Computed values

DFT-r2SCAN gives a (100)-oriented monoclinic Ag₃F₈ surface in P2₁/c, No. 14 a surface energy of 0.3 J/m².